Calculated properties

RhCu2Al4 (Cmmm), Fe substituting for Cu, 1 in 8 | HSE12s | density of states within about 0.4 eV of the Fermi level 0.208 states/eV per atom | spin polarisation near the Fermi level 0.74 %
S2Sc4Se (R-3m) | GGA-PBEsol | density of states within about 0.4 eV of the Fermi level 0.622 states/eV per atom